{"compound": "AgIr₂Zn₅", "space_group": "I4/mmm", "method": "DFT-PBEsol", "DOS within ~0.2 eV of E_F [states/eV per atom]": 0.373}
{"compound": "O₅Ti₄", "space_group": "I4/m", "system": "+2% biaxial strain parallel to (001), zero out-of-plane strain", "method": "DFT-PBEsol", "DOS within ~0.2 eV of E_F [states/eV per atom]": 0.482, "strain energy E_s [meV atom⁻¹]": 12.46, "mean biaxial stress (tension positive) [GPa]": 9.603}
{"compound": "GaNiPdTi", "space_group": "F4̄3m", "method": "AM05", "DOS within ~0.2 eV of E_F [states/eV per atom]": 0.815, "average electron speed at the Fermi level [10⁵ m/s]": 2.843}
{"compound": "CoGa₅Lu", "space_group": "P4/mmm", "system": "uniaxially strained by -0.8% along [110]", "method": "DFT-PBEsol", "DOS within ~0.2 eV of E_F [states/eV per atom]": 0.270, "strain energy E_s [meV atom⁻¹]": 0.482, "applied uniaxial stress (σ > 0 for tension) [GPa]": -1.099}